Formula, System, Method, Remark, Quadrupolar coupling C_Q(²H) [MHz], EFG tensor asymmetry
amorphous In-Ga-Zn-O (In:Ga:Zn = 2:3:1), "H atom (neighbours In at 1.90 Å (which has 5 O), In at 1.97 Å (6 O); nearest O at 2.48 and 2.53 Å) at interstitial H (charge -1; as H on metal; nearest metals In at 1.9 Å, In at 2.0 Å, Ga at 3.0 Å, Ga at 3.2 Å and In at 3.4 Å)", HSE06 on r2SCAN geometries, "such values missed their lab check, which had only other elements; a learned potential made the glass; the structure isn't a minimum in HSE06; usually not the lowest form at this charge", 0.041, 0.66
amorphous In-Ga-Zn oxide (In:Ga:Zn = 1:4:1), "H atom (neighbours In at 1.83 Å (which has 5 O), Ga at 1.84 Å (4 O); nearest O at 2.32 and 2.53 Å) at an O vacancy holding two H (charge 0; as two H on metals; the missing O was bonded to 1 In, 1 Ga and 2 Zn; nearest metals Zn at 1.9 Å, Zn at 2.0 Å, In at 2.2 Å, Ga at 2.3 Å and Ga at 3.6 Å)", HSE06 on r2SCAN geometries, "such values missed their lab check, which had only other elements; a learned potential made the glass; includes a lasting rearrangement of the glass", 0.070, 0.09
a-Ga-Zn-O (cation ratio Ga:Zn = 2:1), "H atom (of a hydroxyl; nearest O at 0.967 and 2.19 Å; its O has Zn at 2.02 Å (which has 4 O), Zn at 2.11 Å (5 O), Ga at 2.23 Å (4 O)) at interstitial H (charge -1; as a hydroxyl; nearest metals Ga at 2.5 Å, Zn at 2.5 Å, Zn at 2.5 Å, Ga at 3.0 Å and Ga at 3.0 Å)", LAK on r2SCAN geometries, "such values missed their lab check, which had only other elements; a learned potential made the glass; metals trap two of the electrons; includes a lasting rearrangement of the glass", 0.299, 0.05
amorphous In-Ga-Zn-O (In:Ga:Zn = 1:2:1), "H atom (neighbours Ga at 1.56 Å (which has 3 O); nearest O at 2.59 and 2.62 Å) at interstitial H (charge -1; as H on metal; nearest metals Ga at 1.6 Å, Zn at 2.6 Å, Ga at 2.8 Å, Zn at 2.9 Å and In at 3.0 Å)", LAK on r2SCAN geometries, "such values missed their lab check, which had only other elements; a learned potential made the glass; usually not the lowest form at this charge; includes a lasting rearrangement of the glass", 0.082, 0.05
a-In-Zn-O (cation ratio In:Zn = 5:1), "H atom (neighbours In at 1.83 Å (which has 4 O), In at 2.20 Å (5 O); nearest O at 2.75 and 2.78 Å) at an O vacancy holding one H (charge +1; as H on metal; the missing O was bonded to 3 In; nearest metals In at 2.0 Å, In at 2.3 Å, In at 2.3 Å, Zn at 3.0 Å and In at 3.4 Å)", LAK on r2SCAN geometries, "such values missed their lab check, which had only other elements; a learned potential made the glass", 0.047, 0.46
reduced-density amorphous InGaZnO4 (ρ = 5.24 g cm⁻³), "H atom (of a hydroxyl; nearest O at 0.969 and 2.25 Å; its O has Ga at 1.88 Å (which has 4 O), In at 2.18 Å (6 O)) at interstitial H (charge +1; as a hydroxyl; nearest metals Ga at 2.4 Å, In at 2.6 Å, Zn at 2.7 Å, Ga at 2.9 Å and Zn at 3.4 Å)", LAK on r2SCAN geometries, "such values missed their lab check, which had only other elements; a learned potential made the glass", 0.288, 0.06
a-In-Ga-O (cation ratio In:Ga = 3:1), "H atom (neighbours In at 1.79 Å (which has 4 O), Ga at 2.09 Å (4 O); nearest O at 2.38 and 2.52 Å) at interstitial H (charge -1; as H on metal; nearest metals In at 1.8 Å, Ga at 2.1 Å, In at 2.7 Å, In at 2.9 Å and In at 3.3 Å)", LAK on r2SCAN geometries, "such values missed their lab check, which had only other elements; a learned potential made the glass; usually not the lowest form at this charge", 0.049, 0.29
a-Ga-Zn-O (cation ratio Ga:Zn = 1:1), "H atom (of a hydroxyl; nearest O at 0.984 and 1.83 Å; its O has Ga at 1.85 Å (which has 4 O), Zn at 1.97 Å (4 O)) at interstitial H (charge +1; as a hydroxyl; nearest metals Ga at 2.4 Å, Zn at 2.5 Å, Ga at 2.6 Å, Zn at 3.1 Å and Zn at 3.1 Å)", HSE06 on r2SCAN geometries, "such values missed their lab check, which had only other elements; a learned potential made the glass; includes a lasting rearrangement of the glass", 0.233, 0.08
a-Ga-Zn-O (cation ratio Ga:Zn = 5:1), "H atom (of a hydroxyl; nearest O at 0.990 and 2.52 Å; its O has Ga at 1.88 Å (which has 5 O), Ga at 2.09 Å (5 O)) at interstitial H (charge -1; as a hydroxyl; nearest metals Zn at 2.3 Å, Ga at 2.3 Å, Ga at 2.4 Å, Ga at 2.7 Å and Ga at 3.0 Å)", DFT-r2SCAN, "such values missed their lab check, which had only other elements; a learned potential made the glass; metals trap two of the electrons; includes a lasting rearrangement of the glass", 0.227, 0.07
amorphous In-Ga-Zn-O (In:Ga:Zn = 5:1:3), "H atom (neighbours In at 1.84 Å (which has 4 O), In at 1.94 Å (5 O); nearest O at 2.70 and 2.71 Å; H at 2.29 Å) at an O vacancy holding two H (charge 0; as two H on metals; the missing O was bonded to 2 In and 2 Zn; nearest metals In at 2.1 Å, Zn at 2.3 Å, In at 2.4 Å, Zn at 2.6 Å and Zn at 3.7 Å)", HSE06 on r2SCAN geometries, "such values missed their lab check, which had only other elements; a learned potential made the glass", 0.065, 0.17
amorphous In-Ga-Zn-O (In:Ga:Zn = 1:1:2), "H atom (of a hydroxyl; nearest O at 0.989 and 1.80 Å; its O has Zn at 2.10 Å (which has 4 O), Zn at 2.13 Å (4 O), In at 2.19 Å (5 O)) at interstitial H (charge -1; as a hydroxyl; nearest metals Zn at 2.5 Å, Zn at 2.6 Å, Ga at 2.7 Å, In at 2.9 Å and Zn at 3.0 Å)", HSE06 on r2SCAN geometries, "such values missed their lab check, which had only other elements; a learned potential made the glass; metals trap two of the electrons, and in HSE06 such forms are almost never as stable as charge +1; includes a lasting rearrangement of the glass", 0.226, 0.02
amorphous Ga2O3, "H atom (of a hydroxyl; nearest O at 0.976 and 1.94 Å; its O has Ga at 1.88 Å (which has 4 O), Ga at 1.94 Å (5 O)) at interstitial H (charge +1; as a hydroxyl; nearest metals Ga at 2.5 Å, Ga at 2.5 Å, Ga at 2.8 Å, Ga at 2.9 Å and Ga at 3.2 Å)", LAK on r2SCAN geometries, "such values missed their lab check, which had only other elements; a learned potential made the glass; includes a lasting rearrangement of the glass", 0.261, 0.04
amorphous In-Ga-Zn-O (In:Ga:Zn = 3:1:1), "H atom (neighbours Zn at 1.72 Å (which has 4 O), In at 1.76 Å (4 O); nearest O at 2.22 and 2.64 Å) at interstitial H (charge -1; as H on metal; nearest metals Zn at 1.7 Å, In at 1.8 Å, Zn at 2.8 Å, Ga at 3.1 Å and In at 3.2 Å)", HSE06 on r2SCAN geometries, "such values missed their lab check, which had only other elements; a learned potential made the glass; usually not the lowest form at this charge", 0.069, 0.33
a-In-Ga-O (cation ratio In:Ga = 1:5), "H atom (neighbours Ga at 1.58 Å (which has 4 O), Ga at 2.11 Å (4 O); nearest O at 2.34 and 2.39 Å) at interstitial H (charge -1; as H on metal; nearest metals Ga at 1.6 Å, Ga at 2.1 Å, In at 2.9 Å, Ga at 3.0 Å and Ga at 3.0 Å)", DFT-r2SCAN, "such values missed their lab check, which had only other elements; a learned potential made the glass; usually not the lowest form at this charge", 0.072, 0.11
amorphous In-Ga-Zn oxide (In:Ga:Zn = 1:1:4), "H atom (neighbours In at 1.85 Å (which has 5 O), Zn at 1.87 Å (3 O); nearest O at 2.56 and 2.57 Å) at an O vacancy holding one H (charge -1; as H on metal; the missing O was bonded to 1 In and 2 Zn; nearest metals Zn at 1.6 Å, Zn at 1.8 Å, In at 1.8 Å, Zn at 2.8 Å and In at 2.9 Å)", DFT-r2SCAN, "such values missed their lab check, which had only other elements; a learned potential made the glass; metals trap two of the electrons, and in HSE06 such forms are almost never as stable as charge +1", 0.036, 0.65
amorphous In-Ga oxide (In:Ga = 2:1), "H atom (neighbours Ga at 1.59 Å (which has 3 O); nearest O at 2.61 and 2.66 Å) at an O vacancy holding two H (charge +2; as one H on metal and a hydroxyl; the missing O was bonded to 1 In and 2 Ga; nearest metals Ga at 2.0 Å, Ga at 2.1 Å, In at 2.4 Å, In at 3.0 Å and Ga at 3.7 Å)", DFT-r2SCAN, "such values missed their lab check, which had only other elements; a learned potential made the glass", 0.071, 0.16
amorphous In-Ga-Zn-O (In:Ga:Zn = 2:1:3), "H atom (neighbours In at 1.79 Å (which has 4 O), In at 2.31 Å (5 O); nearest O at 2.43 and 2.63 Å) at an O vacancy holding one H (charge +1; as H on metal; the missing O was bonded to 3 In and 1 Zn; nearest metals In at 2.0 Å, Zn at 2.3 Å, In at 2.4 Å, In at 2.5 Å and Zn at 2.8 Å)", HSE06 on r2SCAN geometries, "such values missed their lab check, which had only other elements; a learned potential made the glass", 0.047, 0.22
amorphous In-Ga-Zn-O (In:Ga:Zn = 4:1:1), "H atom (neighbours Zn at 1.56 Å (which has 3 O), In at 2.35 Å (6 O); nearest O at 2.66 and 2.67 Å) at interstitial H (charge -1; as H on metal; nearest metals Zn at 1.6 Å, In at 2.4 Å, Ga at 2.9 Å, In at 3.0 Å and In at 3.0 Å)", DFT-r2SCAN, "such values missed their lab check, which had only other elements; a learned potential made the glass; usually not the lowest form at this charge", 0.064, 0.20
amorphous In-Zn oxide (In:Zn = 2:1), "H atom (neighbours In at 1.78 Å (which has 4 O), In at 2.02 Å (5 O); nearest O at 2.70 and 2.85 Å) at an O vacancy holding one H (charge +1; as H on metal; the missing O was bonded to 3 In; nearest metals In at 2.0 Å, In at 2.3 Å, In at 3.4 Å, In at 3.6 Å and In at 3.8 Å)", HSE06 on r2SCAN geometries, "such values missed their lab check, which had only other elements; a learned potential made the glass", 0.058, 0.35
a-In-Zn-O (cation ratio In:Zn = 1:2), "H atom (neighbours Zn at 1.64 Å (which has 3 O), In at 1.89 Å (4 O), In at 2.45 Å (4 O); nearest O at 2.66 and 2.93 Å) at an O vacancy holding one H (charge +1; as H on metal; the missing O was bonded to 2 In and 1 Zn; nearest metals Zn at 1.8 Å, In at 2.0 Å, In at 2.3 Å, In at 3.2 Å and Zn at 3.5 Å)", LAK on r2SCAN geometries, "such values missed their lab check, which had only other elements; a learned potential made the glass", 0.053, 0.79
amorphous In-Ga-Zn oxide (In:Ga:Zn = 2:1:2), "H atom (neighbours In at 1.76 Å (which has 4 O); nearest O at 2.65 and 2.79 Å) at an O vacancy holding one H (charge +1; as H on metal; the missing O was bonded to 2 In and 1 Zn; nearest metals In at 2.1 Å, Zn at 2.5 Å, Zn at 2.6 Å, In at 2.7 Å and Zn at 3.2 Å)", HSE06 on r2SCAN geometries, "such values missed their lab check, which had only other elements; a learned potential made the glass", 0.054, 0.12
amorphous In-Ga-Zn-O (In:Ga:Zn = 3:2:1), "H atom (of a hydroxyl; nearest O at 0.968 and 2.44 Å; its O has Ga at 1.92 Å (which has 5 O), In at 2.21 Å (6 O)) at interstitial H (charge -1; as a hydroxyl; nearest metals Ga at 2.4 Å, In at 2.8 Å, Zn at 2.9 Å, Zn at 3.0 Å and Ga at 3.6 Å)", DFT-r2SCAN, "such values missed their lab check, which had only other elements; a learned potential made the glass; it may ionize in a larger cell; metals trap two of the electrons, and in HSE06 such forms are almost never as stable as charge +1; includes a lasting rearrangement of the glass", 0.291, 0.07
a-In-Zn-O (cation ratio In:Zn = 1:5), "H atom (of a hydroxyl; nearest O at 0.982 and 1.84 Å; its O has Zn at 1.93 Å (which has 4 O), Zn at 1.97 Å (4 O)) at interstitial H (charge +1; as a hydroxyl; nearest metals Zn at 2.4 Å, Zn at 2.6 Å, Zn at 2.6 Å, Zn at 2.8 Å and Zn at 2.9 Å)", HSE06 on r2SCAN geometries, "such values missed their lab check, which had only other elements; a learned potential made the glass; includes a lasting rearrangement of the glass", 0.240, 0.05
a-Ga-Zn-O (cation ratio Ga:Zn = 1:5), "H atom (neighbours Zn at 1.64 Å (which has 2 O), Ga at 1.83 Å (4 O), Zn at 2.20 Å (3 O); nearest O at 2.35 and 2.61 Å) at an O vacancy holding one H (charge -1; as H on metal; the missing O was bonded to 1 Ga and 3 Zn; nearest metals Zn at 1.6 Å, Zn at 2.2 Å, Zn at 2.2 Å, Ga at 2.3 Å and Zn at 3.3 Å)", LAK on r2SCAN geometries, "such values missed their lab check, which had only other elements; a learned potential made the glass; it may ionize in a larger cell; metals trap two of the electrons, and in HSE06 such forms are almost never as stable as charge +1", 0.064, 0.49
amorphous In-Ga-Zn-O (In:Ga:Zn = 3:1:2), "H atom (neighbours In at 2.09 Å (which has 5 O), In at 2.14 Å (5 O), In at 2.28 Å (5 O); nearest O at 2.62 and 2.63 Å) at an O vacancy holding two H (charge 0; as two H on metals; the missing O was bonded to 4 In; nearest metals In at 2.1 Å, In at 2.2 Å, In at 2.5 Å, In at 2.5 Å and Ga at 3.6 Å)", LAK on r2SCAN geometries, "such values missed their lab check, which had only other elements; a learned potential made the glass", 0.026, 0.62
amorphous In-Ga-Zn-O (In:Ga:Zn = 1:3:2), "H atom (of a hydroxyl; nearest O at 0.975 and 2.15 Å; its O has Ga at 1.87 Å (which has 4 O), In at 2.20 Å (5 O)) at interstitial H (charge +1; as a hydroxyl; nearest metals Ga at 2.4 Å, In at 2.6 Å, Ga at 2.7 Å, Zn at 2.9 Å and Ga at 3.2 Å)", HSE06 on r2SCAN geometries, "such values missed their lab check, which had only other elements; a learned potential made the glass", 0.266, 0.06
a-In-Ga-O (cation ratio In:Ga = 1:2), "H atom (of a hydroxyl; nearest O at 0.979 and 2.14 Å; its O has Ga at 1.90 Å (which has 4 O), Ga at 1.94 Å (4 O)) at interstitial H (charge +1; as a hydroxyl; nearest metals Ga at 2.4 Å, Ga at 2.4 Å, Ga at 3.0 Å, Ga at 3.1 Å and In at 3.4 Å)", DFT-r2SCAN, "such values missed their lab check, which had only other elements; a learned potential made the glass", 0.254, 0.13
a-In-Zn-O (cation ratio In:Zn = 1:1), "H atom (neighbours In at 1.95 Å (which has 5 O), In at 1.95 Å (5 O); nearest O at 2.66 and 2.67 Å) at an O vacancy holding two H (charge 0; as two H on metals; the missing O was bonded to 3 In; nearest metals In at 1.9 Å, In at 2.3 Å, In at 2.4 Å, Zn at 3.2 Å and Zn at 3.3 Å)", HSE06 on r2SCAN geometries, "such values missed their lab check, which had only other elements; a learned potential made the glass; includes a lasting rearrangement of the glass", 0.061, 0.05